r2SCAN predicts that dissolved Ta in W2C (P-31m) (rich limits set by the pure elements or spontaneous vacancies, ignoring other compounds) (remark: this method missed its lab check) has an equilibrium activation energy Q for diffusion via W vacancies in the W-rich limit, measured from its lowest-energy site of 4.44 eV and an equilibrium Ea for W-vacancy-assisted diffusion from the ground-state site, C-rich of 4.40 eV.